* WMoS4, sheet, +3% uniaxial strain in its plane, at right angles to a shortest lattice vector, other dimensions held: PET-OMat-S (machine-learned potential) lowest zone-centre optic mode frequency (negative when imaginary) 137.5 cm^-1